DFT results

Calculations on ZrTiAl<sub>6</sub> (I4mm) (1 + 1 superlattice) with PBEsol yield a formation energy from the elements of -0.5 eV per atom. With PBEsol, we obtain for CuPN<sub>2</sub> (I-42d) (remark: doubtful: two programs disagree under PBEsol) a formation energy from the elements of -0.3 eV per atom.